DFT results

[rev-vdW-DF2] reaction Mo(N(CH3)2)2* + H* → Mo(N(CH3)2)* + HN(CH3)2* on Mo(111) (remark: this method missed its lab check; a lower minimum lies just before the saddle): activation barrier from the separately adsorbed reactants = 1.47 eV
[ωB97M-V//ωB97X-D3(BJ)] gas-phase dissociative electron attachment e⁻ + SnMe(NH2) → Sn(NH2) + CH3⁻ (remark: not checked against measurements): thermochemical threshold energy at 0 K = 2.42 eV
[rev-vdW-DF2] BOC(CH3)(CHC(CH3)(O)) adsorbed on Ni(111) (remark: this method missed its lab check; some starts fell apart, so it may be short-lived): formation energy (against BH3(g), H2O(g), CH4(g) and H2(g)) = 2.54 eV
[r²SCAN+rVV10] wurtzite AlN co-doped with Be (25% of cation sites) and Si (25% of cation sites), stress-free, one quasi-random Al24Be12Si12N48 cell (remark: this method missed its lab check): electromechanical coupling kt² = 3.1 %
[a collision-limit estimate on ωB97M(2)//PBE0-D3(BJ)] gas-phase reaction ZnCl2(NMe3) → ZnCl2 + NMe3 (remark: not checked against measurements): log10 of an upper bound on the high-pressure rate constant in s⁻¹ (200 °C) = 5.1, log10 of an upper bound on the high-pressure rate constant in s⁻¹ (300 °C) = 7.1, log10 of an upper bound on the high-pressure rate constant in s⁻¹ (400 °C) = 8.6
[r²SCAN+rVV10] free-standing HfO2 slab (parent phase: polar orthorhombic Pca21, orientation: (111), cation layers: 5), polar axis c, with 1 H2O taken up on each face and 1 × (H⁺ taken off on the positive face and H⁺ added on the negative face) per 45 Å² cell (remark: not checked against measurements): change from the bulk in the spacing between cation layers 1 and 2 (counted from the polarization's positive face) = 0.4 %, change from the bulk in the spacing between cation layers 2 and 3 (counted from the polarization's positive face) = -0.2 %, change from the bulk in the spacing between cation layers 3 and 4 (counted from the polarization's positive face) = 0.0 %, change from the bulk in the spacing between cation layers 4 and 5 (counted from the polarization's positive face) = -0.1 %
[RPBE + a Boltzmann size-effect model] Re2C (P63/mmc), averaged over orientations, single crystal with fully diffuse surfaces (remark: not checked against measurements; its bulk resistivity comes from a calculation that missed its lab check): thin-film resistivity at 295 K (5 nm thick) = 21.9 μΩ cm, thin-film resistivity at 295 K (10 nm thick) = 15.9 μΩ cm, thin-film resistivity at 295 K (20 nm thick) = 12.6 μΩ cm, thin-film resistivity at 295 K (50 nm thick) = 10.6 μΩ cm
[transition-state theory on optB88-vdW//r²SCAN+rVV10] amorphous Ta2O5 surface bearing 4.7 OH groups per nm², HfCl4 adsorbed on a full inhibitor layer of acetylacetone (enol) (bound by Hacac + OH* → C5H7O2* + H2O; 3.1 per nm²), less one molecule per cell,, 1.27 nm² cell (remark: not checked against measurements; one patch of a glass that a learned potential made; the slab has a lower form; with estimated vibrations): Arrhenius activation energy of molecular desorption (250 °C) = 2.52 eV, log10 of the rate constant of molecular desorption in s⁻¹ (150 °C) = -12.5, log10 of the rate constant of molecular desorption in s⁻¹ (250 °C) = -6.8, log10 of the rate constant of molecular desorption in s⁻¹ (350 °C) = -2.9
[PBEsol on HSE06 geometries] diamond cubic Si (Fd-3m), In on Si's site next to interstitial Fe, charge 0, spin 3/2, about C2v symmetry, nucleus: Si with 3 Si at 2.33 to 2.34 Å, 1 Fe at 2.45 Å and 1 In at 2.62 Å, 2.45 Å from the atom with the most spin, mean of 2 alike (remark: the isotropic part lacks core polarization): isotropic ²⁹Si hyperfine coupling a = -2.37 MHz, axial ²⁹Si hyperfine coupling b (A∥ = a + 2b) = -3.56 MHz
[LDA] ZrO2 (polar orthorhombic Pca2₁) doped with Mg on 3.12% of the cation sublattice and charge-balanced by vacancies on 1.56% of O sites, (001) film at +3% biaxial strain, one quasi-random Zr31MgO63 cell, uniform polarization reversal with oxygen crossing the cation planes, through Pbcm (remark: not checked against measurements): switching barrier = 124.6 meV per formula unit, energy of the reversed state relative to the start, with the dopants left in place = 0.0 meV per formula unit, spontaneous polarization (half the charge switched along c) = 68.6 μC/cm²
[r²SCAN on HSE06 geometries] InGaZnO4 (IGZO) (P2/m), O-site Se, Ga and Zn ordered in rows, charge +3, spin 1/2, on the O site with 1 Ga and 3 In at a mean 2.15 Å, about C1 symmetry, nucleus: O with 1 Zn at 2.00 Å, 2 In at 2.18 to 2.19 Å and 1 Se at 2.28 Å, 2.28 Å from the atom with the most spin (remark: this charge is never the stable one): quadrupole coupling eQVzz/h of ¹⁷O = -4.37 MHz, net spin on the atom (in its Voronoi cell) = 0.315 electrons
[r2SCAN] rhombohedral barium titanate (R3m), Cr interstitial: distance from the Cr atom to its nearest neighbour, O (charge +6) = 1.62 Å, distance from the Cr atom to its nearest neighbour, O (charge +5) = 1.60 Å, distance from the Cr atom to its nearest neighbour, O (charge +4) = 1.80 Å, distance from the Cr atom to its nearest neighbour, O (charge +2) = 1.94 Å